Q: What does r2SCAN meta-GGA give for AlMn3C(110) (Pm-3m) (terminated by MnAlC over 2 Mn)?
A: The E_vac − EF is 4.39 eV.